Simulation summary

Q: What does r²SCAN give for TiSnSe$_{4}$ [#10]?
A: The DOS within ~0.2 eV of E$_{F}$ is 0.241 states/eV per atom.

Task: estimate the PBEsol result for the (110) surface of RuIr [P4/mmm] (5.7 Å film).
Answer: DOS within ~0.2 eV of E$_{F}$ 1.369 states/eV per atom

Task: estimate the AM05 result for WCrN$_{2}$ [#107].
Answer: DOS within ~0.2 eV of E$_{F}$ 0.587 states/eV per atom and average v$_{F}$ 3.538 10⁵ m/s

Q: What does r2SCAN+rVV10 give for LaMnAs [#129]?
A: The DOS within ~0.2 eV of E$_{F}$ is 0.750 states/eV per atom, the degree of spin polarisation around E$_{F}$ is -73.17 % and the largest local magnetic moment (spin contribution) is 3.188 μB.

Task: estimate the LDA result for a (001) film of AlAs (about 8 Å thick, with Sb for the outermost Al).
Answer: DOS within ~0.2 eV of E$_{F}$ 0.403 states/eV per atom

Q: What does LDA give for a (001)-oriented film of Fe$_{2}$CoO$_{3}$ (thickness: approx. 13 Å)?
A: The DOS within ~0.2 eV of E$_{F}$ is 0.852 states/eV per atom, the degree of spin polarisation around E$_{F}$ is -60.54 % and the largest local magnetic moment (spin contribution) is 3.490 μB.

Task: estimate the r2SCAN+D3(BJ) result for an isolated sheet of CuSe [#129] (1 ML).
Answer: DOS within ~0.2 eV of E$_{F}$ 0.634 states/eV per atom

Q: What does PBE give for ordered Hf$_{0.5}$Zr$_{0.5}$Au$_{2}$ [#12]?
A: The DOS within ~0.2 eV of E$_{F}$ is 0.504 states/eV per atom.

Q: What does PBE give for Co$_{2}$AlSi$_{2}$(0001) surface [#164] (thickness t = 9.3 Å)?
A: The DOS within ~0.2 eV of E$_{F}$ is 0.277 states/eV per atom.

Q: What does PBE give for NaHfGa$_{8}$(010) surface [#12] (thickness t = 9.0 Å)?
A: The DOS within ~0.2 eV of E$_{F}$ is 0.376 states/eV per atom.

Task: estimate the BLYP result for D022 TiAl$_{3}$.
Answer: DOS within ~0.2 eV of E$_{F}$ 0.460 states/eV per atom and average v$_{F}$ 4.429 10⁵ m/s

Q: What does PBEsol give for TiSi [#65]?
A: The DOS within ~0.2 eV of E$_{F}$ is 0.569 states/eV per atom and the average v$_{F}$ is 4.143 10⁵ m/s.

Q: What does r2SCAN+D4 give for the (001) surface of Al [Fm-3m] (4.0 Å film)?
A: The DOS within ~0.2 eV of E$_{F}$ is 0.489 states/eV per atom.

Q: What does LDA give for δ′-Ti$_{2}$N(110) surface (thickness t = 5.8 Å)?
A: The DOS within ~0.2 eV of E$_{F}$ is 0.986 states/eV per atom.

Q: What does optB86b-vdW give for the (100) surface of SiC [Ama2] (5.7 Å film)?
A: The DOS within ~0.2 eV of E$_{F}$ is 0.345 states/eV per atom.

Q: What does LDA give for PbSiGe$_{2}$(11$\bar{2}$0) surface [#160] (thickness t = 8.3 Å) (remark: doubtful)?
A: The DOS within ~0.2 eV of E$_{F}$ is 0.203 states/eV per atom.